Simulation summary

We ran r2SCAN on monoclinic Ag3Zn2 (C2/c, no. 15) and found that its absorptive part of the interband relative permittivity at 3 eV is 6.2 and its absorptive part of the interband relative permittivity at 5 eV is 3.5. We ran r2SCAN on tetragonal Nb2WCr (P4/mmm, no. 123) and found that its average atomic basin volume of niobium from Bader analysis is 15.2 Å³, its average atomic basin volume of tungsten from Bader analysis is 19.2 Å³ and its average atomic basin volume of chromium from Bader analysis is 14.2 Å³. We ran r2SCAN+rVV10 on monoclinic Tl2Ag2HfSe4 (C2/m, no. 12) and found that its mean atomic volume is 24.7 Å^3/atom. When monoclinic K2Na2Eu4Nb2O13 (C2/c, no. 15) is calculated with r2SCAN, the absolute value of eQV_zz/h at the sodium nucleus is 1.82 MHz, the frequency of the uppermost Na NQR line is 0.917 MHz, the electric field gradient V_zz at Nb is 9.24 ×10²¹ V/m², the η of the EFG at Nb is 0.82, the absolute value of eQV_zz/h at the niobium nucleus is 71.5 MHz and the frequency of the uppermost Nb NQR line is 11.3 MHz. When orthorhombic MgScGaO4 (Imma, no. 74) is calculated with r2SCAN, the modulus of rigidity is 94.5 GPa, the Young modulus is 241 GPa, the Poisson coefficient is 0.28, the calculated density is 4.42 g/cc, the bulk modulus −V(∂P/∂V) is 180 GPa and the A_U is 0.21. When monoclinic C18H14ClNO3 (P2_1, no. 4) is calculated with r2SCAN+rVV10 shifted to the HSE06 gap, the refractive index (589 nm, 41° from c) is 1.73, the b-axis refractive index at 589 nm is 1.85 and the RI at 589 nm (vibration direction 44° from a) is 1.86. We ran r2SCAN on orthorhombic Ti3VGa2 (Cmmm, no. 65) and found that its compression modulus is 118 GPa. We ran r2SCAN on Sc2Ni2Rh4B (I4/mmm) (remark: metallic, and in good metals electrons carry most of the heat) and found that its Pugh ratio (K/G) is 2.32, its speed of sound (longitudinal) is 5.98 km/s, its transverse elastic wave velocity v_t is 3.13 km/s, its Debye sound velocity v_D is 3.50 km/s, its Debye temperature is 439 K and its κ_L,min is 1.2 W/mK. When monoclinic CaCuVTe3 (P2_1/m, no. 11) is calculated with r2SCAN+rVV10, the average partial charge on calcium by Bader partitioning is 1.46 e, the average partial charge on copper by Bader partitioning is 0.15 e, the average partial charge on vanadium by Bader partitioning is 1.17 e and the average partial charge on tellurium by Bader partitioning is -0.92 e. When monoclinic Y3Ni2Cu4 (C2/m, no. 12) is calculated with r2SCAN, the average atomic basin volume of yttrium from Bader analysis is 15.5 Å³, the average atomic basin volume of nickel from Bader analysis is 19.3 Å³ and the average atomic basin volume of copper from Bader analysis is 18.7 Å³. When trigonal CsBiMgBr6 (P312, no. 149) is calculated with r2SCAN+rVV10 shifted to the HSE06 gap, the RI at 589 nm (polarization ⊥ c) is 1.97 and the refractive index along the c axis at 589 nm is 1.92. When orthorhombic ordered Na0.5Li0.5ScF4 (Cmmm, no. 65) is calculated with r2SCAN, the electron DOS mass m_de is 5.9 m_0, the conduction-band effective DOS at 300 K is 3.6e+20 cm^-3, the spacing of the two lowest CBs is 0.41 eV, the m_h is 5.8 m_0, the m*_DOS,h is 5.8 m_0 and the effective DOS N_v (T = 300 K) is 3.5e+20 cm^-3.